Computed values

Compound, Space group, System, Method, Remark, Result
RbIO3 (rubidium iodate), "Pmn2_1, #31", -, HSE06 hybrid DFT, doubtful: two programs disagree under PBEsol, E_form -0.88 eV atom⁻¹
Ir3Al4(0001), "R-3m, #166", 13.5 Å film, DFT-LDA, -, WF 4.67 eV
Sc2Ni2Zn, Immm, "(010) surface, 10.2 Å film", mBEEF, -, WF 3.78 eV
Mg4ZnHg3F8, R-3m, -, DFT (PBEsol), -, E_form -2.46 eV atom⁻¹
YRh2As2(100), "P4/nmm, #129", 8.3 Å film, AM05, -, WF 3.90 eV
Ga3Al4P7, "Imm2, #44", "Sn_Al center (site 1 of 2), 1 in 8", rMS-RPBEl, doubtful: it includes the strain energy of another functional's geometry, substitution energy 2.36 eV
Al2In2BN2As3, "Pm, #6", -, HSE06 hybrid DFT, doubtful: it includes the strain energy of another functional's geometry, In4BN2As3–Al4BN2As3 mixing energy (R3m endmembers as reference) 5.160 meV/atom
RhPt2Al3(110), "P4/mmm, #123", 6.2 Å film, r2SCAN meta-GGA, -, average nearest-neighbor distance 2.594 Å; vertical distance between the film's topmost and bottommost nuclei 4.270 Å; closest atom–atom distance 2.526 Å
TaPd, P4/nmm, "(110) surface, 4.6 Å film", MACE-MPA-0 (machine-learned potential), -, surface energy γ 1.84 J/m²
CdO (cadmium monoxide), "Pm-3n, #223", "(001) facet, 11.4 Å film", r2SCAN meta-GGA, -, ionization energy 5.51 eV
BaAu4As2, C2/m, "(100) surface, 12.0 Å film", r²SCAN+SOC, -, WF 3.98 eV
Y2CuGa, "Fm-3m, #225", -, optB88-vdW, doubtful: it includes the strain energy of another functional's geometry, E_form -0.50 eV atom⁻¹
Ti5Al2C3, R-3m, "Si substituting for Al, 1 in 8", r2SCAN meta-GGA, -, lattice constant a 3.063 Å; lattice constant c 48.15 Å; average distance from the dopant site to its 12 nearest neighbors 2.945 Å; volume change per atom -0.825 %
AlB2P3, "P3m1, #156", "V_Al⁰ center (site 2 of 2), 36-atom cell", LAK, -, computed ε(lowest unoccupied) − ε(highest occupied) 0.000 eV
KLaTa2O6, Fm-3m, "F substituting for O, 16.7% F", r2SCAN meta-GGA, -, lattice constant a 8.128 Å; average distance from the dopant site to its 2 nearest neighbors 2.186 Å; volume change per atom 2.839 %
Zr2CoSi2, C2/m, -, MACE-MPA-0 (machine-learned potential), -, atomic volume 15.9 A^3/atom
L12 VCo3(111), -, 4.0 Å film, MEAM (force field), -, surface energy γ 2.05 J/m²
MgNi2P2, I4/mmm, "(100) surface, 7.6 Å film", DFT-LDA, doubtful: it includes the strain energy of another functional's geometry, surface energy γ 1.32 J/m²
HfTi9Ge6, "P312, #149", "Hf_Ti⁰ center (site 1 of 4), 32-atom cell", r²SCAN+SOC, -, density of states N(E) averaged over approximately E_F ± 0.4 eV 0.662 states/eV per atom
La3AlO6, "Cmc2_1, #36", "Se_O center (site 3 of 4), 1 in 24", DFT-LDA, doubtful: it includes the strain energy of another functional's geometry, substitution energy 4.34 eV
Zr3Au3Cu2, "P-62m, #189", "Sc_Zr center, 1 in 9", SG4, doubtful: it includes the strain energy of another functional's geometry, substitution energy -0.42 eV
CuHg2GaTe4, I-42m, -, SevenNet-0 (machine-learned potential), -, C44 16.38 GPa; highest Γ-point phonon frequency of the simulation cell 173.1 cm-1; Poisson's ratio ν_H in the Hill approximation 0.371; polycrystalline longitudinal elastic wave velocity v_l 2.879 km s⁻¹; transverse wave speed c_T in a polycrystalline solid 1.304 km s⁻¹; θ_D from elastic constants 137.6 K
Ti4IrCu, P4/mmm, -, r2SCAN meta-GGA, -, E_form -0.44 eV atom⁻¹
CsAlSe2, "Ama2, #40", "Si_Al center, 1 in 8", DFT-LDA, -, total spin moment per cell 1 μB; maximum local spin moment 0.356 μB